First-principles data

Crystal, Space group, Theory, Static dielectric constant ε_0
Zn2GeSiN4, I-42m, r2SCAN, 9.5
Ca₃ZnMnO₆, R3̄c, r2SCAN+U and HSE06, 14.9
La₃Y₁₃O₂₄, P1, r2SCAN, 13.7
RbLiSO₄ (rubidium lithium sulfate), P2₁/c, r2SCAN, 5.8
SrLaAuSeS₂, Cmcm, r2SCAN and r2SCAN+rVV10, 16.9
kesterite copper zinc silicon selenide, -, r2SCAN, 10.5
Li₈Ta₂O₉, P1̄, r2SCAN, 16.6
Cu₂ZnSiSe₂S₂, Fmm2, r2SCAN, 9.9
SrLa₂O₄, Pnma, r2SCAN, 28.8
Sr3CaSb2S, Immm, r2SCAN and r2SCAN+rVV10, 50.8
Y₂MgVO₆, P2₁/c, r2SCAN+U and HSE06, 21.4
La₃MgAlSe₇, P6₃, r2SCAN and r2SCAN+rVV10, 16.7
ZnNiP₂O₇, P2₁/c, r2SCAN+U and HSE06, 7.5
Ca₂SiS₄ (calcium thiosilicate), Pnma, r2SCAN, 7.8
Tl2SeO4, Pnma, r2SCAN, 21.5
Ag₅MgSbO₆, P3̄1c, r2SCAN, 12.0